{"formula": "Au3Ag2In intermetallic", "sg": "P-6m2", "case": "(11-20)-oriented surface, film thickness 8.9 Å", "xc": "DFT-r2SCAN", "work function Φ [eV]": 4.4}
{"formula": "HfZr4N", "sg": "P-1", "case": "(110) surface, 11.1 Å film", "xc": "DFT-r2SCAN", "work function Φ [eV]": 3.6}
{"formula": "Ba3Pd2Ga2 intermetallic", "sg": "Immm", "case": "(100)-oriented surface, film thickness 10.9 Å", "xc": "HSE12", "work function Φ [eV]": 2.5}
{"formula": "Rh2BaGeP", "case": "(100)-oriented film, ≈8 Å thick, Rh → Co substitution at the outermost Rh sites", "xc": "DFT-r2SCAN", "work function Φ [eV]": 3.7}
{"formula": "PtPd intermetallic", "sg": "P-6m2", "case": "(11-20)-oriented surface, film thickness 4.1 Å", "xc": "r2SCAN+SOC", "work function Φ [eV]": 4.9}
{"formula": "cerium scandium silicide CeScSi", "sg": "I4/mmm", "case": "(001)-oriented surface, film thickness 7.8 Å", "xc": "DFT-PBEsol", "work function Φ [eV]": 2.4}
{"formula": "zirconium vanadium telluride ZrV2Te6", "case": "2D form", "xc": "HISS", "remark": "doubtful: this k-mesh is coarse for a metal", "work function Φ [eV]": 5.8}
{"formula": "Ru4Ir intermetallic", "sg": "R-3m", "case": "(10-11)-oriented surface, film thickness 9.2 Å", "xc": "DFT-r2SCAN", "work function Φ [eV]": 4.6}
{"formula": "lithium titanium telluride LiTiTe2", "sg": "P-3m1", "case": "(10-10)-oriented surface, film thickness 10.1 Å", "xc": "DFT-r2SCAN", "work function Φ [eV]": 4.7}
{"formula": "ScRhAu2 intermetallic", "sg": "I4/mmm", "case": "(100)-oriented surface, film thickness 5.8 Å", "xc": "HSE12", "work function Φ [eV]": 4.4}
{"formula": "MgZrPtAg intermetallic", "sg": "F-43m", "case": "(110)-oriented surface, film thickness 9.3 Å", "xc": "DFT-HSE06", "work function Φ [eV]": 3.9}
{"formula": "LaTa2Fe3 intermetallic", "sg": "P4/mmm", "case": "(110)-oriented surface, film thickness 8.6 Å", "xc": "HISS", "remark": "doubtful", "work function Φ [eV]": 3.5}